Calculated properties

r2SCAN+U predicts that CuMnVO4 (Cmcm) has a copper 3d occupation number per atom of 9.7, a VBM-referenced center of mass of the occupied Cu 3d partial DOS of -1.06 eV, a manganese 3d occupation number per atom of 5.1, a VBM-referenced center of mass of the occupied Mn 3d partial DOS of -3.41 eV, a vanadium 3d occupation number per atom of 3.0 and a VBM-referenced center of mass of the occupied V 3d partial DOS of -5.26 eV.
r2SCAN+rVV10 gives YInCl₄ (C2/c) an yttrium 4d occupation number per atom of 1.6, an indium 5s occupation number per atom of 1.9, a VBM-referenced center of mass of the occupied In 5s partial DOS of -1.73 eV, an indium 5p occupation number per atom of 0.8, a chlorine 3p occupation number per atom of 5.4 and a VBM-referenced center of mass of the occupied Cl 3p partial DOS of -2.73 eV.
r2SCAN+rVV10 gives C₇H₄Ag₂O₆S (C2/c) an oxygen 2p occupation number per atom of 4.8, a VBM-referenced center of mass of the occupied O 2p partial DOS of -4.27 eV, a sulfur 3p occupation number per atom of 1.3 and a VBM-referenced center of mass of the occupied S 3p partial DOS of -7.36 eV.
r2SCAN+rVV10 predicts that C₁₆H₁₂N₆Pd (P2₁/c) has a palladium 4d occupation number per atom of 8.7, a VBM-referenced center of mass of the occupied Pd 4d partial DOS of -1.85 eV, a carbon 2p occupation number per atom of 2.8, a VBM-referenced center of mass of the occupied C 2p partial DOS of -5.26 eV, a nitrogen 2p occupation number per atom of 3.4 and a VBM-referenced center of mass of the occupied N 2p partial DOS of -4.59 eV.